Simulation summary

HSEsol predicts that the (101̄1) surface plane of Ru (6.1 Å film) has a calculated band gap of 0.00 eV. Experiment gives bulk Ru (hexagonal, P63/mmc) a band gap of 0 eV (a metal, no gap).